Computed values

Within r2SCAN, a (010)-oriented BiInS2 surface in P2_1/m (11.1 Å thick) is found to have an E_vac − E_VBM of 5.29 eV.

A sheet of Sn3GeS4Se4 was studied in SCAN+rVV10, where its E_vac − E_VBM equals 6.27 eV.

Within r2SCAN, a (010)-oriented ordered GaP0.6As0.4 surface in Cm (7.8 Å thick) is found to have an E_vac − E_VBM of 5.45 eV.

Within N12, the (010) surface of orthorhombic-I HfO2 in Pbca (15.0 Å film) is found to have an E_vac − E_VBM of 7.02 eV.

a (100)-oriented ordered AgAlS0.5Se1.5 surface in C2 (16.3 Å thick) was studied in rVV10, where its E_vac − E_VBM equals 6.27 eV.

a (100)-oriented BiCuTlCl6 surface in C2 (3.5 Å thick) was studied in GAM, where its E_vac − E_VBM equals 6.51 eV.

Within r²SCAN+rVV10, an atomically thin sheet of CoAgCl3 in Cmc2_1 (2-layer stack) (remark: not the ground state) is found to have an E_vac − E_VBM of 6.65 eV.

Within r²SCAN+D3(BJ), a (100)-oriented InCuS2 surface in Pnma (12.8 Å thick) is found to have an E_vac − E_VBM of 5.94 eV. In the lab, InCuS2 (I-42d) shows an ionisation energy of 5.05 eV.

An atomically thin sheet of ordered W0.2Mo0.8S2 in Cm (2-layer stack) was studied in optB88-vdW, where its E_vac − E_VBM equals 5.51 eV.

a (11-20)-oriented Cd3S2Te surface in P3m1 (8.5 Å thick) was studied in HISS+SOC, where its E_vac − E_VBM equals 6.20 eV.

An atomically thin sheet of Sb2SSe2 in R-3m (1 monolayer) was studied in rev-vdW-DF2, where its E_vac − E_VBM equals 5.65 eV.

a (11-20)-oriented SnLiRbCl6 surface in P312 (13.0 Å thick) was studied in HSE06, where its E_vac − E_VBM equals 7.43 eV.

The (110) surface of Pb4SnSeTe4 in I4mm (12.7 Å film) was studied in HISS, where its E_vac − E_VBM equals 4.72 eV.

Within HISS+SOC, the (001) surface of Ba3Si2As4 in C2/c (9.7 Å film) is found to have an E_vac − E_VBM of 4.23 eV.

Within LDA, a (100)-oriented ScSeS surface in P-1 (11.2 Å thick) (remark: doubtful: the k-mesh, or the interpolation on it, may be too coarse) is found to have an E_vac − E_VBM of 4.67 eV.

Within r2SCAN, a (100)-oriented ordered Ga0.2Al0.8P0.2Sb0.8 surface in Imm2 (8.5 Å thick) is found to have an E_vac − E_VBM of 5.23 eV.